DFT results

[HSE06 hybrid DFT] ordinary Si–Si bond with additional N in the vicinity of the interface of SiO2 with (001) silicon (model 2), Si side of interface 1, d = 1.9 Å (remark: one site in one model; the defect moves or rebonds away from this site; not checked against measurements): ΔE_pass (molecular N2 reference, EF at Si midgap, negative if exothermic) = -1.13 eV, reaction energy for passivation by NH3 with release of 3/2 H2 (EF at Si mid-gap, negative = exothermic) = -0.02 eV